Within r2SCAN+rVV10, a t-HfO2 (001) slab in vacuum (P42/nmc, 6 cation layers) (Miller indices refer to a 3.6 × 3.6 × 5.2 Å cell, 1 O per 25 Å² cell on each surface replaced by 2 Cl each) (remark: not checked against measurements; it may have no barrier to the lower form; only metastable) is found to have an avg. cation Bader charge, cation layer no. 1 from surface, avg. of both faces of 2.55 e, an avg. cation Bader charge, cation layer no. 2 from surface, avg. of both faces of 2.67 e and an avg. cation Bader charge, cation layer no. 3 from surface, avg. of both faces of 2.68 e.

Within r2SCAN+rVV10, a free-standing (001) film of 6 cation layers cut from tetragonal (P42/nmc) Hf0.5Zr0.5O2 (indexed on a 3.6 × 3.6 × 5.2 Å cell, Hf and Zr in alternate planes, with 4 H2O taken up on each face per 26 Å² cell) (remark: not checked against measurements; it may have no barrier to the lower form; some molecules are loosely bound and turn easily; sensitive to the arrangement of H; only metastable) is found to have a layer-averaged cation Bader charge (cation layer 1, numbered from the side with the higher vacuum level) of 2.67 e, a layer-averaged cation Bader charge (cation layer 2, numbered from the side with the higher vacuum level) of 2.68 e, a layer-averaged cation Bader charge (cation layer 3, numbered from the side with the higher vacuum level) of 2.68 e, a layer-averaged cation Bader charge (cation layer 4, numbered from the side with the higher vacuum level) of 2.68 e, a layer-averaged cation Bader charge (cation layer 5, numbered from the side with the higher vacuum level) of 2.68 e and a layer-averaged cation Bader charge (cation layer 6, numbered from the side with the higher vacuum level) of 2.67 e.